First-principles data

With r2SCAN+U+V, we obtain for CoICl (Cc, monoclinic) (element: Co) an average linear-response Hubbard U (r2SCAN) of 4.51 eV and a mean linear-response V (metal–ligand, r2SCAN) of -0.24 eV.
Calculations on Mn₂CrI₆ (P2₁/c, monoclinic) (element: Cr) with r2SCAN+U+V yield an average linear-response Hubbard U (r2SCAN) of 5.07 eV and a mean linear-response V (metal–ligand, r2SCAN) of 0.03 eV.
Calculations on CrClF₂ (P4₂/mnm, tetragonal) (element: Cr) with r2SCAN+U+V yield an average linear-response Hubbard U (r2SCAN) of 5.09 eV and a mean linear-response V (metal–ligand, r2SCAN) of 0.63 eV.
With r2SCAN+U+V, we obtain for K₂NiPdF₆ (P4/mmm, tetragonal) (element: Pd) an average linear-response Hubbard U (r2SCAN) of 5.01 eV and a mean linear-response V (metal–ligand, r2SCAN) of 1.49 eV.
With r2SCAN+U+V, we obtain for LiScTe₂ (P3̄m1, trigonal) (element: Sc) an average linear-response Hubbard U (r2SCAN) of 4.15 eV and a mean linear-response V (metal–ligand, r2SCAN) of 0.17 eV.
Calculations on Ba₂Fe₂O₅ (I4̄2m, tetragonal) (element: Fe) with r2SCAN+U+V yield an average linear-response Hubbard U (r2SCAN) of 5.60 eV and a mean linear-response V (metal–ligand, r2SCAN) of 1.31 eV.
Calculations on Mn2PN3 (Cmc21) (element: Mn) with r2SCAN+U+V yield an average linear-response Hubbard U (r2SCAN) of 6.09 eV and a mean linear-response V (metal–ligand, r2SCAN) of 0.73 eV.
With r2SCAN+U+V, we obtain for ZrCl₃ (Pmmn, orthorhombic) (element: Zr) an average linear-response Hubbard U (r2SCAN) of 3.18 eV and a mean linear-response V (metal–ligand, r2SCAN) of 0.48 eV.
With r2SCAN+U+V, we obtain for Fe₂CrO₃F₃ (R3̄, rhombohedral) (element: Fe) an average linear-response Hubbard U (r2SCAN) of 5.09 eV and a mean linear-response V (metal–ligand, r2SCAN) of 0.91 eV.
Calculations on LiFeScS₃ (P6₃22, hexagonal) (element: Fe) with r2SCAN+U+V yield an average linear-response Hubbard U (r2SCAN) of 5.51 eV and a mean linear-response V (metal–ligand, r2SCAN) of 0.16 eV.
With r2SCAN+U+V, we obtain for CuNiBr₄ (Pc, monoclinic) (element: Cu) an average linear-response Hubbard U (r2SCAN) of 5.68 eV and a mean linear-response V (metal–ligand, r2SCAN) of 0.11 eV.
Calculations on MnCl₂ (Pnnm, orthorhombic) (element: Mn) with r2SCAN+U+V yield an average linear-response Hubbard U (r2SCAN) of 4.70 eV and a mean linear-response V (metal–ligand, r2SCAN) of 0.14 eV.